Y$_{3}$InAl (space group Cmcm) | DFT-r2SCAN | V/N 26.8 Å3/atom
K$_{2}$BaPuF$_{8}$ (space group I-4m2) | DFT-r2SCAN | E$_{f}$ -3.74 eV/atom
CaLaAgGe (space group F-43m) | DFT-r2SCAN | L* 77 | CIELAB a* (+ red, − green) -3 | b* (CIELAB color) -10 | chroma in the CIE L*a*b* colour space 11
NASICON-type calcium zirconium phosphate | r²SCAN shifted to the HSE06 gap | ordinary index n$_{o}$ at 589 nm (E ⊥ c) 1.67 | refractive index n in the crystallographic c direction at λ = 589 nm 1.68